Calculated properties

Crystal; Symmetry; Functional; Remark; Bulk modulus [GPa]
SrMn2F6; C2/m; CHGNet 0.3.0 (machine-learned potential); not the ground state; 39